Simulation summary

formula  symmetry  case  theory  remark  result
Al6PAs5  Pm, #6  under biaxial strain of -4.5% in the (001) plane  PET-OMat-S (machine-learned potential)  -  strain energy 48.92 meV/atom; average of the two in-plane principal stresses (tension taken as positive) -8.073 GPa
AlN  F-43m  +0.75% uniaxial strain along [111]  MEAM (force field)  -  strain energy 0.474 meV/atom; uniaxial stress (+ tensile, − compressive) 1.960 GPa
Pt3FeZr2  R-3m, #166  shear strain of +5.4% between the [0001] and [1-100] directions  EAM (force field)  -  strain energy 7.726 meV/atom; τ 2.682 GPa
Al2Cu3Ag3  R-3m, #166  under biaxial strain of -3.6% in the (0001) plane  EAM (force field)  -  strain energy 20.07 meV/atom; average of the two in-plane principal stresses (tension taken as positive) -6.057 GPa
TiMoN  Imma  -1% uniaxial strain along [010]  PET-OMAD-S (machine-learned potential)  -  strain energy 1.225 meV/atom; uniaxial stress (+ tensile, − compressive) -3.349 GPa
Bi2TeSe  P3m1, #156  uniaxial strain ∥ [1-100]: -4.5%  PET-MAD-S 1.6+D3(BJ) (machine-learned potential)  -  strain energy 8.630 meV/atom; uniaxial stress (+ tensile, − compressive) -1.847 GPa
Cr3Si  Pm-3n, #223  shear strain of +6.75% between the [110] and [001] directions  PET-OMat-S (machine-learned potential)  -  strain energy 23.64 meV/atom; τ 9.684 GPa
ZrCaC4  P-1, #2  under biaxial strain of +2.4% in the (001) plane  MACE-MPA-0 (machine-learned potential)  -  strain energy 5.886 meV/atom; average of the two in-plane principal stresses (tension taken as positive) 2.767 GPa
Li3OCl  Pm-3m, #221  (111) in-plane biaxial strain of +2.25%, no out-of-plane cell relaxation  PET-OMAD-S+D3(BJ) (machine-learned potential)  -  strain energy 5.302 meV/atom; average of the two in-plane principal stresses (tension taken as positive) 3.281 GPa
CrNbS2O10  P4  +3% uniaxial strain along [100]  SevenNet-0 (machine-learned potential)  doubtful: the cells may differ in a second way, such as a distortion that only some of them made, so their differences needn't come from the stated change  strain energy 6.092 meV/atom; uniaxial stress (+ tensile, − compressive) 4.356 GPa
Ge8SSe7  Pm  -2.4% biaxial strain in the (001) plane  rev-vdW-DF2  -  strain energy 9.093 meV/atom; average of the two in-plane principal stresses (tension taken as positive) -2.682 GPa
thortveitite-type In2Ge2O7  C2/m, #12  uniaxial strain ∥ [001]: +1%, transverse dimensions constant  PET-OMat-S (machine-learned potential)  -  strain energy 0.817 meV/atom; uniaxial stress (+ tensile, − compressive) 1.920 GPa